When the (100) surface plane of AlBa3O4F (Pnma, no. 62) (terminated by O (out of OF), with F (out of OF), 2 Ba, Al, 2 O, Ba, O, O, Ba, 2 O, Al, 2 Ba, OF, OF and 2 Ba beneath, from the bulk band edges) is calculated with r2SCAN meta-GGA, the electron affinity is -0.07 eV.
When the (110) surface plane of chalcopyrite ZnGeP2 (ZnGeP2-terminated, with ZnGeP2 beneath, from the bulk band edges) is calculated with HSE06 hybrid DFT, the electron affinity is 3.79 eV. In experiments on ZnGeP2 (I-42d), the electron affinity is 3.58 eV.
When the (10-12) surface plane of BaGaBO3F2 (P63/m, no. 176) (terminated by F (out of OF), with O (out of OF) and F beneath, from the bulk band edges) is calculated with HSE06 hybrid DFT, the electron affinity is 1.74 eV.
We ran HSE06 hybrid DFT on the (010) surface plane of Sn3PbTe4 (Cmmm, no. 65) (Sn2Te2-terminated, with PbSnTe2 beneath, from the bulk band edges) and found that its electron affinity is 3.80 eV.